We ran r2SCAN meta-GGA on a Ga atom (bonded to 4 O; 3.42 Å from the defect) at an O vacancy holding one H (charge +1; as H on metal; the missing O was bonded to 1 Ga and 2 Zn; nearest metals Zn at 1.9 Å, Zn at 2.1 Å, Ga at 2.1 Å, Zn at 2.8 Å and In at 3.3 Å) in amorphous InGaZnO4 (remark: such values missed their lab check; a learned potential made the glass; includes a lasting rearrangement of the glass) and found that its quadrupole coupling C_Q of ⁷¹Ga is -28.8 MHz and its field-gradient asymmetry η is 0.57.